First-principles data

With DD-RSH-CAM, we obtain for the Cr_Ta defect in B-tantalum pentoxide (C2/c) a r_min(Cr–O), charge state q = +1 of 1.88 Å and a Cr dopant offset from the lattice site at q = +1 of 0.21 Å.